optPBE-vdW predicts that Re substituting for Ta in Ta2GaC MAX phase (P63/mmc) (1 in 16) has a N(E) within ~0.4 eV of EF of 0.397 states/eV per atom.
HSEsol predicts that a neutral Sn vacancy (VSn) (4-fold site) in Sr2Rh4Sn3Bi (P-4m2) (periodic cell with 30 atoms) has a N(E) within ~0.4 eV of EF of 0.462 states/eV per atom.